First-principles data

formula; symmetry; system; method; scalar surface stress ½ Tr f (positive if tensile) [N/m]
YAu2Ga; P63/mmc; (10-10) face, terminated by half a plane of Ga, with YAu2 beneath; r2SCAN meta-GGA; 0.8